DFT results

r2SCAN meta-GGA run on (110)-oriented Sc8C2N3 surface in C2/m, monoclinic, t_film = 11.0 Å finished: surface energy = 1.7 J/m^2
DFT-LDA run on CsLiCd3O4 in Cm, monoclinic, neutral Cd-site vacancy (site 1 of 3), relative to the pure elements, supercell of 27 atoms (remark: doubtful: it includes the strain energy of another functional's geometry) finished: formation energy E_f = 5.2 eV
HSE06 hybrid DFT run on Co6Ni3Cu in Amm2, orthorhombic finished: net magnetization = 1.4 μ_B/atom
DFT (PBEsol) run on Au2BrI, sheet (remark: doubtful) finished: VBM depth below vacuum = 4.7 eV
HSE06 hybrid DFT run on (11-20)-oriented Cs2LiIrBr6 surface in P-3m1, trigonal, t_film = 11.2 Å finished: computed band gap = 2.9 eV
DFT (PBEsol) run on (001)-oriented Cs2PaF7 surface in C2/c, monoclinic, t_film = 7.0 Å finished: surface energy = 0.1 J/m^2
r²SCAN+D3(BJ) run on InTe in C2/m, monoclinic finished: lattice parameter a = 18.55 Å, lattice constant b = 4.319 Å, cell length c = 11.06 Å
DFT (PBEsol) run on Ag3Sn in I4/mmm, tetragonal, Zn substituting for Ag (site 1 of 2), site fraction 1/24 finished: average DOS within approximately ±0.4 eV of the Fermi level = 0.305 states/eV per atom